First-principles data

GaInNAs in Pmn2_1 by r²SCAN => density 6.063 g/cm3, mean nearest-neighbour distance 2.127 Å, unit-cell edge length a 3.759 Å, unit-cell edge length b 6.447 Å, lattice parameter c 6.181 Å, mean bond length between the As site and its 4 nearest neighbours 2.460 Å
KH2N in Cm by HSE => density 1.611 g/cm3, mean nearest-neighbour distance 1.442 Å, unit-cell edge length a 6.930 Å, unit-cell edge length b 4.560 Å, lattice parameter c 3.804 Å, conventional unit cell angle β 109.1 degrees [experiment: KH2N (P21/m): density 1.65 g/cm³]
Rh5W3 in Amm2 by r²SCAN => density 15.42 g/cm3, mean nearest-neighbour distance 2.695 Å, unit-cell edge length a 4.388 Å, unit-cell edge length b 5.467 Å, lattice parameter c 9.569 Å, average bond length from W to its 12 closest atoms 2.730 Å
ordered In0.2Ga0.8P in R3m by HSE => density 4.251 g/cm3, mean nearest-neighbour distance 2.379 Å, unit-cell edge length a 3.923 Å, lattice parameter c 48.22 Å, mean bond length between the P site and its 4 nearest neighbours 2.407 Å
SrKI3 in Cmcm, at 8 GPa by r²SCAN => density 5.220 g/cm3, mean nearest-neighbour distance 3.200 Å, distance from strontium to the closest atom in its first coordination shell 3.091 Å, maximum first-shell Sr–neighbour separation r_max 3.327 Å, (V − V0)/V0 -27.03 %
K2FCl in R-3m by HSE => density 2.191 g/cm3, mean nearest-neighbour distance 2.863 Å, unit-cell edge length a 4.117 Å, lattice parameter c 20.55 Å, mean bond length between the K site and its 6 nearest neighbours 2.937 Å
hexagonal V2N by r²SCAN => density 6.210 g/cm3, mean nearest-neighbour distance 1.983 Å, unit-cell edge length a 4.874 Å, lattice parameter c 4.520 Å, average bond length from V to its 3 closest atoms 1.983 Å [experiment: density 5.99 g/cm³, a = 4.91, c = 4.55 Å (β, hexagonal, beta phase, range VN0.37 to VN0.493)]
Ir3Ru3MoTa in P-6m2 by r²SCAN => density 16.68 g/cm3, mean nearest-neighbour distance 2.706 Å, unit-cell edge length a 5.498 Å, lattice parameter c 4.400 Å, mean bond length between the Ir site and its 12 nearest neighbours 2.731 Å
AcNaTe2 in P6_3/mmc by r²SCAN => density 5.457 g/cm3, mean nearest-neighbour distance 3.354 Å, unit-cell edge length a 4.742 Å, lattice parameter c 15.79 Å, mean bond length between the Na site and its 6 nearest neighbours 3.418 Å
In2MgSeSTe2 in P1 by r²SCAN => density 4.631 g/cm3, mean nearest-neighbour distance 2.590 Å, unit-cell edge length a 6.059 Å, unit-cell edge length b 6.209 Å, lattice parameter c 7.283 Å, average bond length from Se to its 3 closest atoms 2.622 Å
fluorite-type LaH2, +2% biaxial strain in the (110) plane by r²SCAN => density 4.998 g/cm3, mean nearest-neighbour distance 2.467 Å, distance from lanthanum to the closest atom in its first coordination shell 2.467 Å, maximum first-shell La–neighbour separation r_max 2.489 Å, strain component in the direction normal to (110) -1.063 % [experiment: unstrained LaH2 (fcc, Fm-3m): density 5.14 g/cm³]
LuCsSTe in R3m by r²SCAN => density 5.941 g/cm3, mean nearest-neighbour distance 3.022 Å, unit-cell edge length a 4.211 Å, lattice parameter c 25.53 Å, mean bond length between the Lu site and its 6 nearest neighbours 2.892 Å
PbGe7 in I-42m by r²SCAN => density 5.981 g/cm3, mean nearest-neighbour distance 2.493 Å, unit-cell edge length a 5.838 Å, lattice parameter c 11.66 Å, mean bond length between the Pb site and its 4 nearest neighbours 2.680 Å
AuC4N3 in Ima2 by HSE06+D3 => density 3.521 g/cm3, mean nearest-neighbour distance 1.286 Å, unit-cell edge length a 8.512 Å, unit-cell edge length b 11.36 Å, lattice parameter c 5.602 Å, average bond length from Au to its 3 closest atoms 2.333 Å
Ta5Pt in Cmmm by GGA-PBEsol => density 17.84 g/cm3, mean nearest-neighbour distance 2.780 Å, unit-cell edge length a 4.584 Å, unit-cell edge length b 13.46 Å, lattice parameter c 3.318 Å, mean bond length between the Ta site and its 12 nearest neighbours 2.943 Å
SrFeGe in P4/nmm by GGA-PBEsol (remark: not the ground state) => density 5.276 g/cm3, mean nearest-neighbour distance 2.616 Å, unit-cell edge length a 3.879 Å, lattice parameter c 9.039 Å, mean bond length between the Fe site and its 4 nearest neighbours 2.375 Å